Calculated properties

Crystal & Space group & System & Theory & Remark & Result & measured \\
\hline
BiNi$_{3}$ & Fmmm, orthorhombic & - & MACE-MPA-0 (machine-learned potential) & - & frequency of the highest optical mode at Γ in the computed cell 195.7 1/cm & - \\
Y$_{2}$SH$_{4}$ & R-3m, rhombohedral & - & TM & - & harmonic average of the effective mass of holes over crystal directions 0.141 m₀ & - \\
BiBaAsO$_{6}$ & P312, trigonal & - & MACE-MPA-0 (machine-learned potential) & - & cell volume per atom 16.2 A^3/atom & - \\
ordered Rb$_{0.5}$Li$_{0.5}$I & Cmcm, orthorhombic & - & r²SCAN+D3(BJ) & - & electron effective mass m* 0.34 m₀ & - \\
HgTe & P4$_{2}$/mnm, tetragonal & - & DFT (r2SCAN) & - & theoretical energy band gap 0.00 eV & HgTe (phase not stated): band gap 0.0 eV (zero-gap material) \\
PdLaAs$_{2}$ & R-3m, rhombohedral & - & PET-MAD-S 1.6 (machine-learned potential) & doubtful: it relaxed to a cell whose proportions differ from the given one's by over 8% & minimum optical phonon frequency ω$_{min}$ at the Γ point (imaginary modes negative) 79.10 1/cm & - \\
ZrBaAs$_{2}$O$_{8}$ & P-3m1, trigonal & - & HLE16 & - & harmonic average of the effective mass of holes over crystal directions 2.628 m₀ & - \\
ordered Ta$_{1.5}$Nb$_{0.5}$N & P3m1, trigonal & - & optPBE-vdW & - & cell volume per atom 13.7 A^3/atom & - \\
GaAgAu$_{2}$ & I4/mmm, tetragonal & - & HSE03+SOC & - & electronic density of states near the Fermi level (within about 0.2 eV) 0.304 states/eV per atom; average v$_{F}$ 10.82 10⁵ m/s & - \\
Cu$_{2}$ScNaCl$_{6}$ & R-3, rhombohedral & - & MACE-MPA-0 (machine-learned potential) & - & heat of formation -1.48 eV atom⁻¹ & - \\
AlNiSc$_{2}$ & P4/mmm, tetragonal & - & MACE-MPA-0 (machine-learned potential) & - & minimum optical phonon frequency ω$_{min}$ at the Γ point (imaginary modes negative) 99.91 1/cm & - \\
Al$_{3}$Ag$_{2}$CuS$_{6}$ & C2, monoclinic & - & DFT (r2SCAN) & - & electron effective mass m* 0.25 m₀ & - \\
Cu3Au-type Ir$_{3}$Hf & - & shear strain of +2.25% between the [001] and [110] directions & DFT-LDA & - & electronic density of states near the Fermi level (within about 0.2 eV) 0.718 states/eV per atom; average v$_{F}$ 4.960 10⁵ m/s & - \\
Zn$_{2}$Cd$_{4}$SeS$_{3}$Te$_{2}$ & C2, monoclinic & biaxially strained by -1.5% in the (001) plane & hybrid DFT (HSE06) & - & distance from Se to its farthest first-shell neighbor 2.643 Å; (001) out-of-plane strain 1.875 % & - \\
MnRhPtAl & F-43m & on the lattice of MnCoPtAl & r²SCAN+rVV10 & - & electronic density of states near the Fermi level (within about 0.2 eV) 0.278 states/eV per atom; average v$_{F}$ 6.795 10⁵ m/s; spin polarization near E$_{F}$ 32.17 %; highest spin moment of any atom 3.922 Bohr magnetons & - \\
Al$_{2}$Cu$_{2}$NiRhHf$_{2}$ & P-4m2, tetragonal & - & PET-OMat-S (machine-learned potential) & without LO-TO splitting & ω$_{max}$(Γ) 278 1/cm & - \\
Cd$_{4}$Hg$_{2}$SeTe$_{5}$ & P3m1, trigonal & - & PET-MAD-S 1.6 (machine-learned potential) & - & cell volume per atom 34.3 A^3/atom & - \\
ordered Zr$_{0.25}$Ti$_{0.75}$Si & Cm, monoclinic & uniaxial [100] strain of +2%, laterally clamped & DFT (PBEsol) & - & electronic density of states near the Fermi level (within about 0.2 eV) 0.380 states/eV per atom; E$_{strain}$ 4.090 meV atom⁻¹; stress along the uniaxial loading direction (positive for tension) 4.231 GPa & - \\
alpha-Hf & - & - & rMS-RPBEl & - & basal-plane ρλ 14.93 10⁻¹⁶ Ω m²; ρλ product along [001] 11.62 10⁻¹⁶ Ω m² & - \\
Ga2PN & Pmc21 & - & GW (G0W0 from r²SCAN) & - & theoretical energy band gap 1.15 eV & - \\
Rb2YScS4 & P-3m1 & - & DFT (r2SCAN) & - & heat of formation -2.08 eV atom⁻¹ & - \\
AlNiCo$_{2}$ & P4/mmm, tetragonal & -2% axial strain in the [110] direction & HSE03 & without LO-TO splitting & ω$_{max}$(Γ) 348 1/cm & - \\
Rb2MgGeTe4 & I-42m & +1.6% biaxial strain in the (100) plane & DFT (r2SCAN) & doubtful & ε$_{s}$ 8.6 & - \\
SnPd$_{2}$AgAu$_{2}$ & P-4m2, tetragonal & - & DFT (PBEsol) & - & cell volume per atom 19.5 A^3/atom & - \\